r²SCAN gives an interface-adjacent O interstitial in the Al2O3/GaN(0001) heterostructure (2.9 Å into amorphous Al2O3 from interface 2 (N face, (000-1), of GaN against Al2O3), bonded to 2 Al + 1 O at charge 0 and to 4 Al at charge -2) (remark: one site in one model; its depth differs with its charge; the same calculation in HSE06 missed its lab check) a 0/-2 CTL relative to the GaN VBM of 0.31 eV. TASK predicts that Si on N's site near the interface of Si3N4 on the polar faces of GaN (3.9 Å into the GaN from interface 1, the Ga face, (0001), of GaN against Si3N4) (remark: one site in one model; a metastable level in HSE06; includes a wider rearrangement of the stack; the same calculation in HSE06 missed its lab check) has a +2/+1 CTL relative to the GaN VBM of 2.18 eV and a +1/0 CTL relative to the GaN VBM of 1.80 eV. r²SCAN gives an interface-adjacent H interstitial in the Al2SiO5/GaN(0001) heterostructure (N-face (000-1) GaN/amorphous Al2SiO5 interface 2, 2.8 Å on the a-Al2SiO5 side, bonded to 1 O in charge state +1, to 1 Al in charge state -1) (remark: one site in one model; a metastable level in HSE06; not converged with the cell's size; the same calculation in HSE06 missed its lab check) a 0/-1 CTL relative to the GaN VBM of 1.06 eV. r²SCAN predicts that an Al vacancy in the interfacial region of pseudomorphic Al0.25Ga0.75N on GaN(0001) (6.1 Å deep in Al0.25Ga0.75N, from interface 2 (N-polar (000-1) GaN against Al0.25Ga0.75N), 4-fold N coordinated) (remark: one site in one model; one charge is only metastable; the defect moves or rebonds away from this site; the same calculation in HSE06 missed its lab check) has a +4/+3 CTL relative to the GaN VBM of -0.54 eV. r²SCAN gives vacant Ga site near the interface of pseudomorphic Al0.5Ga0.5N on GaN(0001) (GaN (0001) Ga-face against Al0.5Ga0.5N, interface 1, 6.2 Å into GaN, site bonded to 4 N) (remark: one site in one model; one charge is only metastable; the defect moves or rebonds away from this site; a broken-symmetry spin state; the same calculation in HSE06 missed its lab check) a +2/+1 CTL relative to the GaN VBM of -0.05 eV.